| crystal | space group | case | theory | lowest zone-center optical phonon frequency (negative if imaginary) [cm^-1] |
|---|---|---|---|---|
| LiScTe2 | R-3m, #166 | - | DFT (PBEsol) | 93.26 |
| Ge2P2Te5 | P-3m1 | on the lattice of Ge2As2Te5 | DFT-LDA | -89.22 |